{"formula": "tantalum disilicide", "sg": "P3212", "case": "In substitutional on Si (In(Si)), 1 of 18 replaced", "xc": "DFT-r2SCAN", "electronic density of states near the Fermi level (within about 0.4 eV) [states/eV per atom]": 0.275}
{"formula": "Sc3Au4", "sg": "I4/mmm", "xc": "DFT-HSE06", "remark": "doubtful: the average over energy may be far from the value at the Fermi level itself, and can even change the other way", "electronic density of states near the Fermi level (within about 0.4 eV) [states/eV per atom]": 0.505}
{"formula": "Hf6CuZn5", "sg": "C2/m", "xc": "mBEEF", "electronic density of states near the Fermi level (within about 0.4 eV) [states/eV per atom]": 0.684}
{"formula": "Hf2PdNi3Al2", "sg": "P-4m2", "xc": "DFT (LDA)", "electronic density of states near the Fermi level (within about 0.4 eV) [states/eV per atom]": 0.639}
{"formula": "Sc12GaAl3", "sg": "P4/mmm", "case": "neutral Sc interstitial, 32-atom cell", "xc": "r2SCAN+SOC", "electronic density of states near the Fermi level (within about 0.4 eV) [states/eV per atom]": 1.167}
{"formula": "Ti5Mn4Fe", "sg": "P4/mmm", "xc": "BEEF-vdW", "electronic density of states near the Fermi level (within about 0.4 eV) [states/eV per atom]": 0.993, "electron spin polarization in an energy window around EF [%]": -54.45, "highest spin moment of any atom [μB]": 1.173}
{"formula": "HfZr2Ti4N7", "sg": "R3m", "case": "Pb substitutional on Ti (Pb(Ti)) (site 1 of 4), 25% Pb-doped", "xc": "MGGAC", "electronic density of states near the Fermi level (within about 0.4 eV) [states/eV per atom]": 0.269}
{"formula": "neptunium disilicide", "sg": "C2/c", "case": "Nb substitutional on Np (Nb(Np)), 1 of 8 replaced", "xc": "vdW-DF2", "electronic density of states near the Fermi level (within about 0.4 eV) [states/eV per atom]": 1.223, "electron spin polarization in an energy window around EF [%]": 4.74, "total spin moment ms of the cell [μB]": 3.936, "highest spin moment of any atom [μB]": 3.588}
{"formula": "Mn4OsGe", "sg": "Cmmm", "xc": "DFT-HSE06", "electronic density of states near the Fermi level (within about 0.4 eV) [states/eV per atom]": 0.513, "electron spin polarization in an energy window around EF [%]": -23.46, "highest spin moment of any atom [μB]": 3.849}
{"formula": "Cu3AlTe4", "sg": "P-43m", "case": "Sn substitutional on Al (Sn(Al)), 1 of 4 replaced", "xc": "DFT (LDA)", "electronic density of states near the Fermi level (within about 0.4 eV) [states/eV per atom]": 0.501}
{"formula": "LaPd2Ga", "sg": "R-3m", "case": "In substituting for Ga, 1 in 8", "xc": "DFT-r2SCAN", "electronic density of states near the Fermi level (within about 0.4 eV) [states/eV per atom]": 0.526}
{"formula": "CaNiSi3", "sg": "I4mm", "case": "neutral Si vacancy (4-fold site), 25-atom cell", "xc": "r2SCAN+rVV10", "electronic density of states near the Fermi level (within about 0.4 eV) [states/eV per atom]": 0.307}